Simulation summary

BeGeN2 (No. 115) by DFT-r2SCAN → D_calc 4.95 g/cm³, E_compound − E_competing phases -158 meV per atom, cohesive energy per atom 5.08 eV/atom